First-principles data

tetragonal ZrSrO3, at 6 GPa
functional: LDA
remark: doubtful
hole mass (harmonic mean over directions): 0.846 m_e